Simulation summary

[HSE06] K4Zn2GeSi (space group Amm2): calculated least direct gap = 1.06 eV, calculated band gap with spin-orbit coupling = 0.74 eV
[r²SCAN+U] SrCa7Mn6Ti2O22 (space group P1): electrons per atom (filled shells, Mn 3d) = 4.9, band centre from the Fermi level (filled shells, Mn 3d) = -4.62 eV, electrons per atom (filled shells, Ti 3d) = 2.0, band centre from the Fermi level (filled shells, Ti 3d) = -4.79 eV, electrons per atom (filled shells, O 2p) = 5.1, band centre from the Fermi level (filled shells, O 2p) = -3.72 eV
[r2SCAN] BaCa3Rh (space group Imm2, #44): nearest neighbours (Ca–Rh) = 2.80 Å, nearest neighbours (Ba–Rh) = 2.87 Å
[HSE06] K2Sc2Bi2Se (space group I4/mmm): calculated band gap with spin-orbit coupling = 0.00 eV
[r²SCAN+rVV10] LaMnInSe3 (space group P2_1/m, #11): distance to the next valence band of its spin = 0.34 eV
[HSE06] C9H13ClN2O5 (space group P-1, #2): calculated least direct gap = 4.12 eV, calculated band gap with spin-orbit coupling = 4.05 eV
[HSE06] Na3AsS3 (space group P213): calculated band gap = 3.43 eV
[r2SCAN] LaZn3Ga4 (space group P4/mmm, #123): permittivity at 633 nm (ε1) = -2.4, permittivity at 633 nm (ε2) = 26
[r2SCAN] Ca3Ga2 (space group Immm, #71): elastic constant (C11) = 78.2 GPa, elastic constant (C12) = 5.7 GPa, elastic constant (C13) = 35.5 GPa, elastic constant (C22) = 117 GPa, elastic constant (C23) = 9.9 GPa, elastic constant (C33) = 39.3 GPa
[r²SCAN+rVV10] Ca4PuSe5 (space group I4/mmm, #139): electrons per atom (filled shells, Pu 6d) = 2.1, electrons per atom (filled shells, Pu 5f) = 5.7, band centre from the Fermi level (filled shells, Pu 5f) = -0.70 eV, electrons per atom (filled shells, Se 4p) = 5.2, band centre from the Fermi level (filled shells, Se 4p) = -4.04 eV
[r²SCAN+rVV10] KBi (space group P2_1/c, #14): electron density of states mass = 0.93 m_e, effective density of conduction states at 300 K = 2.3e+19 per cm³, distance to the next conduction band = 0.01 eV, hole mass = 2.3 m_e, hole density of states mass = 3.8 m_e, effective density of valence states at 300 K = 1.8e+20 per cm³
[r2SCAN] ScPuO5 (space group C2/c, #15): distance to the next valence band of its spin = 0.03 eV
[r2SCAN] Ni3InSn5 (space group P6/mmm, #191): states at the Fermi level per eV per atom of its element (Ni 3d) = 0.66, states at the Fermi level per eV per atom of its element (In 5s) = 0.11, states at the Fermi level per eV per atom of its element (In 5p) = 0.39, states at the Fermi level per eV per atom of its element (Sn 5s) = 0.12, states at the Fermi level per eV per atom of its element (Sn 5p) = 0.45
[r2SCAN] FeCoGeSi (space group P2_1, #4): magnetisation = 0.34 T, spin polarisation at Fermi level = 5 %
[r2SCAN] Fe3GeN (space group P-4m2, #115): mean Bader charge (Fe) = 0.60 e, mean Bader charge (Ge) = -0.33 e, mean Bader charge (N) = -1.48 e
[r2SCAN] La4IrGe3 (space group Pmm2, #25): formation energy = -0.87 eV/atom